Simulation summary

compound & case & functional & remark & Hf 4f7/2 chemical shift referenced to the substrate's own Hf 4f7/2 line [eV] & initial-state component of the Hf 4f7/2 binding energy shift with respect to the substrate line [eV] & Hf 4f7/2 final-state shift vs. the substrate line [eV] \\
\hline
fluorine-terminated m-HfO2(001) with a bridging F density of 7.6 nm⁻² & Hf atom (bonded to 3 N and 5 C, and to O and F of the surface) of intact adsorbed HfCp(NMe2)3, surface concentration Γ = 0.95 nm⁻² & r²SCAN ΔSCF on r²SCAN+rVV10 geometries & its lab check passed, but had no case like this; one of several forms of this termination; the surface is metastable, as it has a lower form; less sure for a transition metal in a compound & -0.51 & -0.26 & -0.25 \\